Computed values

We ran PBEsol ΔSCF on r2SCAN+rVV10 geometries on a Sc atom (in C10H10O3Sc; bonded to 6 C, and to 2 O of the surface) of the adsorbed product of the step O-Sc(C5H5)2* + O3 → O-Sc(C5H5)(C5H5O3)* (earlier: ScCp3 binds at O-H and loses Cp as CpH) on α-cristobalite SiO₂(101) surface with 4.9 single silanol groups per nm² (adsorption density 0.61 nm⁻²) (remark: not checked against measurements; the product may have lower forms; less sure for a transition metal in a compound) and found that its core-level Sc 2p3/2 binding-energy shift (relative to Sc bonded to 15 C in gaseous ScCp3) is 0.04 eV.